Formula	Space group	Case	Theory	Result
ordered Ga0.5Al0.5BN2	R3m, rhombohedral	+2% equibiaxial strain in (0001), other strain components zero	mBEEF	energy relative to the unstrained cell 11.46 meV/atom; mean in-plane stress, positive in tension 12.02 GPa
manganese telluride (MnTe)	Cmc2_1, orthorhombic	+0.8% axial strain in the [100] direction	DFT-HSE06	magnetic moment 0.00 μB per atom